| compound | symmetry | case | method | remark | result |
|---|---|---|---|---|---|
| monoclinic Ga19P7Se13 | Cm, monoclinic | wavelength: 2090 | at 2090 nm, r2SCAN carried to HSE06's gap by Miller's rule | - | maximum phase-matched effective nonlinear coefficient at 2090 nm 0.00 pm/V; phase-matched figure of merit d_eff²/n³ at 2090 nm 0.00 pm²/V²; orientationally averaged second-order non-linear coefficient d for a 2090 nm pump 49.21 pm/V; maximum second-order NLO coefficient d with the second harmonic co-polarized with the 2090 nm pump 103.71 pm/V |
| rhombohedral AgNbO3 | R3c, rhombohedral | - | r2SCAN+rVV10 | - | K0 157 GPa |
| rhombohedral CoO(OH) | R3m, rhombohedral | - | r²SCAN | - | formation energy -1.25 eV per atom |
| monoclinic Hg2WO4(111) surface | C2/c, monoclinic | - | r²SCAN | - | surface energy 0.42 J/m² |
| cubic Y4C3 | I-43d, cubic | - | strained cells' levels (r2SCAN, without spin-orbit coupling) | - | deformation potential constant E1 for electrons 3.8 eV |
| CsGe2I5 | C2/m | - | r2SCAN+rVV10 | without LO-TO splitting | highest phonon wavenumber at q = 0 (without LO–TO splitting) 169 cm⁻¹ |
| Cu3GaAl2O6 | P-3m1 | temperature: 300 | r²SCAN | - | phonon thermal conductivity κph in the direction where it is highest, from the Boltzmann equation with r2SCAN at 300 K 51.02 W/(m·K); isotropic average of the lattice thermal conductivity tensor at 300 K without isotopic disorder (phonon Boltzmann equation, r2SCAN meta-GGA) 42.73 W/(m·K); fractional four-phonon contribution to the inverse lifetime of heat-carrying phonons at 300 K from Boltzmann transport theory at the r2SCAN level 7.3 %; phonon mean free path at which the normalized cumulative κL reaches 0.5 (BTE with r2SCAN, T = 300 K) 133.7 nm; κ_lat along the a axis at 300 K from the phonon Boltzmann equation in r2SCAN 37.54 W/(m·K); κ_lat,b (300 K, BTE, r2SCAN) 37.54 W/(m·K) |
| tetragonal MgIn2GeP4 | I-4, tetragonal | - | HSE06 | - | total magnetic moment per atom 0.00 Bohr magnetons per atom |